At the RPBE level, the (110) surface of zinc-blende InSb in F-43m (4.6 Å film) (remark: doubtful: it includes the strain energy of another functional's geometry) shows a surface energy per unit area of 0.22 J/m2.